DFT results

According to r2SCAN on r2SCAN+rVV10 geometries, a free-standing (011) slab of polar orthorhombic (Pca21) ZrO2 with 8 cation layers (polar direction c, 38 Å² surface cell with 1 H⁺ attached to the negative face and 1 OH⁻ to the positive face) (remark: not checked against measurements; rough, as the bare film leaves this phase) has a H2O uptake energy of the bare film, normalised to the number of charge pairs placed on its faces (negative if favourable) of -0.815 eV.

At the r2SCAN+rVV10 level, a free-standing (011) slab of polar orthorhombic (Pca21) Hf0.5Zr0.5O2 with 8 cation layers (polar axis c, Hf and Zr in alternate planes, at +3% biaxial strain, with 1 × (OH⁻ added on the positive face and H⁺ added on the negative face) per 40 Å² cell) (remark: not checked against measurements; rough, as the bare film leaves this phase) shows a H2O uptake energy of the bare film, normalised to the number of charge pairs placed on its faces (negative if favourable) of -1.341 eV.

At the r2SCAN on r2SCAN+rVV10 geometries level, a free-standing (001) slab of polar orthorhombic (Pca21) HfO2 with 12 cation layers (polarization along the c axis, (1×2) surface cell, 1 O²⁻ added to the positive side and 1 removed from the negative side per 52 Å²) (remark: not checked against measurements; rough, as the bare film leaves this phase) shows a total-energy difference from the pristine slab per charge pair introduced at the surfaces (negative = stabilizing) of 2.167 eV.